First-principles data

Within RPBE//r2SCAN+rVV10, a neutral Ga atom on Al's site in clean AlAs(001)-c(4×4)β (1.28 nm² cell) (remark: r2SCAN+rVV10 missed its lab check) is found to have a layer-9-to-layer-3 segregation energy, counting atomic layers (negative means favourable) of -0.07 eV, a segregation energy from the ninth to the fifth atomic layer (negative if favourable) of -0.01 eV and an energy change on moving the solute from the ninth to the seventh atomic layer (negative if favourable) of 0.00 eV.